When gaseous ZrCl3(OSiMe3)⁺ (doublet, cation of: trichloro(trimethylsiloxo)zirconium) is calculated with ωB97X-D3(BJ), the Hirshfeld charge on the Zr atom is 0.75 e, the least positive Hirshfeld charge on one Cl atom is -0.14 e, the most positive Hirshfeld charge on one Cl atom is -0.12 e, the Hirshfeld charge on the trimethylsiloxo ligand is 0.64 e, the Hirshfeld spin population on the Zr atom is 0.00 and the Hirshfeld spin population on each Cl atom is 0.00.
We ran ωB97X-D3(BJ) on gaseous ZrCp(OH)2⁺ (singlet, cation of: (cyclopentadienyl)dihydroxozirconium) and found that its Hirshfeld charge on the Zr atom is 1.00 e, its Hirshfeld charge on the cyclopentadienyl ligand is 0.26 e and its Hirshfeld charge on each hydroxo ligand is -0.13 e.